FeS2, (001) film, about 8 Å thick, with Se for the outermost S by DFT (PBEsol) -> CBM depth below vacuum 4.4 eV
GeO2, thin film exposing the (001) face, ~9 Å thick, outermost O replaced by S by r2SCAN meta-GGA -> CBM depth below vacuum 5.4 eV
orthorhombic SnO (Pmn2_1, #31), two-dimensional (2D) nanosheet, 1L nanosheet by optB88-vdW -> CBM depth below vacuum 2.8 eV [measured: SnO (P4/nmm): electron affinity 3.8 eV (printed film about 4 nm thick, UPS)]
corundum-type In2O3 (R-3c), (0001) surface, 9.7 Å film by r2SCAN meta-GGA -> CBM depth below vacuum 4.9 eV [measured: In2O3 (Ia-3): electron affinity 4.5 eV]
SnS (Pnma), (010) surface, 6.0 Å film by PBE0@PBE -> CBM depth below vacuum 3.8 eV [measured: SnS (Pnma): electron affinity 3.65 eV (single crystal, 300 K, XPS and IPES)]
β-Ge3N4 (P6_3/m, #176), (0001) facet, 4.6 Å thin film by WC -> CBM depth below vacuum 5.5 eV
trigonal GaAlNAs (P3m1, #156), (11-20) facet, 7.1 Å thin film by DFT-LDA -> CBM depth below vacuum 4.2 eV
A-type Lu2O3, (10-11) facet, 8.1 Å thin film by vdW-DF-C09 -> CBM depth below vacuum 2.0 eV [measured: Lu2O3 (Ia-3): electron affinity 2 eV]
Sb2SeTe2 (R3m), sheet, 3 layers by HSE06 hybrid DFT (remark: doubtful) -> CBM depth below vacuum 5.2 eV
rhombohedral ordered CaSe0.5Te0.5 (R-3m, #166), (11-20) facet, 8.7 Å thin film by HSE06 hybrid DFT -> CBM depth below vacuum 2.3 eV
BaCd2Sb2, thin film exposing the (10-11) face, thickness ≈ 7 Å, indices referred to the ordered cell by DFT-LDA -> CBM depth below vacuum 3.4 eV
SrZnPF, thin film exposing the (100) face, approximately 8 Å thick by optB88-vdW -> CBM depth below vacuum 2.9 eV
In3GaSe3S, two-dimensional (2D) nanosheet by HSE06 hybrid DFT (remark: doubtful) -> CBM depth below vacuum 4.0 eV
zinc-blende ZnTe, (110) facet, 8.7 Å thin film by DFT-LDA -> CBM depth below vacuum 3.3 eV [measured: ZnTe (zincblende, F-43m): electron affinity 3.53 eV]
ScBiSb2Te6, neutral Te vacancy (site 2 of 6) in a sheet, 20-atom cell by DFT (PBEsol) (remark: doubtful) -> CBM depth below vacuum 4.7 eV
Ge2BiSbTe5 (Cm), (010) surface, 9.1 Å film by DFT-LDA -> CBM depth below vacuum 4.7 eV
hexagonal ordered InSe0.5S0.5 (P6_3mc, #186), two-dimensional (2D) nanosheet, 3 layers thick by DFT-LDA (remark: doubtful) -> CBM depth below vacuum 5.6 eV
beta-KBiS2, (11-20) facet, 10.2 Å thin film by r2SCAN meta-GGA -> CBM depth below vacuum 3.0 eV
2H-WSSe, two-dimensional (2D) nanosheet, 2 layers thick by DFT-LDA (remark: doubtful) -> CBM depth below vacuum 4.9 eV
monoclinic ordered Ga0.2Al0.8As (Cm, #8), (010) facet, 6.0 Å thin film by DFT (PBE) -> CBM depth below vacuum 4.9 eV
NaCl-type MgSe, (001) facet, 8.2 Å thin film by DFT (PBEsol) -> CBM depth below vacuum 3.5 eV
Sb4S3Te3 (Cm), sheet, 3 layers by rev-vdW-DF2 (remark: doubtful) -> CBM depth below vacuum 5.8 eV
monoclinic ordered SnS0.5Se1.5 (Pm, #6), two-dimensional (2D) nanosheet, 1L nanosheet by PBE+D3(BJ) (remark: doubtful) -> CBM depth below vacuum 5.3 eV
orthorhombic PtS2 (Pnnm, #58), (001) facet, 3.7 Å thin film by revPBE -> CBM depth below vacuum 3.9 eV